PBEsol on r²SCAN geometries gives iron diffusion by exchange with a vacancy in ScAl [Pm-3m, no. 221] (on Al's site, paired with a vacancy of Al) a Fe magnetic moment in the lowest-energy configuration of 0 μB.

PBEsol on r²SCAN geometries gives a substitutional iron impurity at the tantalum site in tantalum hemicarbide (Ta2C) [P-3m1, no. 164] a μ(Fe) of 1.72 μB.

RPBE on r²SCAN geometries gives Fe migration by the interstitial mechanism in Mo2N [I41/amd] a Fe magnetic moment at the saddle point of 0 μB.

optB86b-vdW on r²SCAN geometries gives iron at an interstitial site in Ti2AlN [P63/mmc, no. 194] a μ(Fe) of 0.9 μB.